Computed values

crystal, symmetry, case, method, remark, E_form [eV]
Pd3AuP8, R-3, "neutral O interstitial, 24-atom cell, from the pure elements", SevenNet-l3i5 (machine-learned potential), -, -0.26
CdHg6Te7, Cm, "neutral Hg vacancy (site 6 of 6), 42-atom cell, from the pure elements", r²SCAN, -, 1.59
cubic La2O3, Ia-3, "neutral La vacancy (site 1 of 2), 40-atom cell, La-rich", GGA-PBEsol, -, 13.09
CdSn3Se4, R-3m, "neutral Cd-on-Sn antisite (site 2 of 2), 32-atom cell, from the pure elements", GGA-PBEsol, -, 0.08
orthorhombic Sc2InAl2N5, "Imm2, no. 44", "neutral In-on-Al antisite (site 1 of 2), 50-site supercell, all Δμ = 0 relative to the elemental phases", r²SCAN, -, 3.14
monoclinic Y3Rh8Ga, "Cm, no. 8", "neutral missing Y atom (next to 3 Ga, 12 Rh and 1 Y), 36-site supercell, all Δμ = 0 relative to the elemental phases", PET-OMAD-S (machine-learned potential), -, 3.54
trigonal Zr6AuSn2, "P31m, no. 157", "neutral Sn interstitial, 27-site supercell, all Δμ = 0 relative to the elemental phases", rev-vdW-DF2, doubtful: it includes the strain energy of another functional's geometry, 2.32
tetragonal Pd5ZnP, "P4/mmm, no. 123", "neutral P-on-Zn antisite, 28-site supercell, all Δμ = 0 relative to the elemental phases", GGA-PBEsol, -, 0.02
In4Ga2P3As3, P-4m2, "neutral As vacancy (next to 4 In), 24-atom cell, from the pure elements", vdW-DF-C09, doubtful: it includes the strain energy of another functional's geometry, 2.17
tetragonal ScRh2Si, "I4/mmm, no. 139", "neutral missing Sc atom, 32-site supercell, all Δμ = 0 relative to the elemental phases", MACE-MPA-0 (machine-learned potential), doubtful: it relaxed to a cell whose proportions differ from the given one's by over 8%, 2.17
trigonal WMoRu6, "P-3m1, no. 164", "neutral Mo-on-W antisite, 48-site supercell, all Δμ = 0 relative to the elemental phases", HSE, doubtful: it includes the strain energy of another functional's geometry, 0.09
cubic BaFe4Sb12, "Im-3, no. 204", "neutral Sb-on-Fe antisite, 34-site supercell, all Δμ = 0 relative to the elemental phases", LDA, doubtful: it includes the strain energy of another functional's geometry, 1.00